Calculated properties

We ran GGA-PBEsol on In-site Mg (site 1 of 2) in In3Sc12Ti (space group P4/mmm, tetragonal) (substituted fraction x = 1/6) and found that its substitutional energy is 1.39 eV.

We ran SCAN+rVV10 on a neutral Ce vacancy in CeGe2Pd2 (space group I4/mmm, tetragonal) (25-atom cell, chemical potentials of the pure elements) (remark: doubtful: it includes the strain energy of another functional's geometry) and found that its formation energy is 4.55 eV.

When B-site S in BCaPt3 (space group P4mm, tetragonal) (substituted fraction x = 1/8) is calculated with r²SCAN, the D(E) averaged from about 0.4 eV below to about 0.4 eV above E_F is 0.295 states/eV per atom.

We ran r²SCAN on Se substituting for S (next to 5 Cd and 1 Sn) in Cd3SnS4 (space group P4/mmm) (1 in 16) and found that its substitutional energy is 0.15 eV.

We ran r2SCAN+SOC on K6Pt3Ge2C16N18 (space group P1) (far pair) (remark: doubtful: it includes the strain energy of another functional's geometry) and found that its pair binding energy (negative = bound) is -0.699 eV.

When Te-site P in Hf3S3Se2Te (space group P3m1, trigonal) (substituted fraction x = 1/4) is calculated with rVV10, the D(E) averaged from about 0.4 eV below to about 0.4 eV above E_F is 0.149 states/eV per atom.

We ran HSE on Ca-site Ta (4-fold site) in Ca5Pd2 (space group P-1, triclinic) (substituted fraction x = 1/20) and found that its D(E) averaged from about 0.4 eV below to about 0.4 eV above E_F is 0.587 states/eV per atom.

We ran CAM-B3LYP on AlGa4In2Sb7 (space group Imm2, orthorhombic) and found that its theoretical max. energy gap near E_F is 2.735 eV and its theoretical electronic gap between occupied and empty levels is 2.735 eV.

We ran r²SCAN on Ir substituting for Co in Ti4Co (space group I4/m) (1 in 5) and found that its substitutional energy is -1.81 eV.

We ran GGA-PBEsol on a neutral C vacancy in Ag3C6CdKN6 (space group P312, trigonal) (calculated in a cell of 34 atoms) (remark: doubtful: it relaxed to a cell whose proportions differ from the given one's by over 8%) and found that its net spin magnetization integrated over the cell is 2 μB and its highest spin moment of any atom is 1.417 μB.

When TaNbVW (space group F-43m) is calculated with HSE, the D(E) averaged from about 0.2 eV below to about 0.2 eV above E_F is 1.032 states/eV per atom and the mean Fermi speed is 6.138 10⁵ m/s.

We ran r2SCAN+SOC on the BaSn2Te3 (110) surface (space group Pmc21, orthorhombic) (12.3 Å thin film) (remark: doubtful: it includes the strain energy of another functional's geometry) and found that its surface energy σ is 0.34 J/m2.

When a neutral Pt vacancy (site 2 of 4) in Hf2Pt9Sb (space group P4/mmm, tetragonal) (calculated in a cell of 24 atoms) is calculated with optB88-vdW, the D(E) averaged from about 0.4 eV below to about 0.4 eV above E_F is 0.423 states/eV per atom.

When Ag2Na2Se4Th (space group C2/m, monoclinic) is calculated with r²SCAN, the mean atomic volume is 25.4 Å³ per atom.

When a neutral Mo vacancy in Cr4Mo (space group I4/m, tetragonal) (25-atom supercell, Mo-rich conditions) is calculated with GGA-PBEsol, the formation energy is 2.98 eV.

We ran GGA-PBEsol on Si-site As in Mn4SiV3 (space group R-3m, rhombohedral) (substituted fraction x = 1/4) and found that its substitutional energy is 0.85 eV.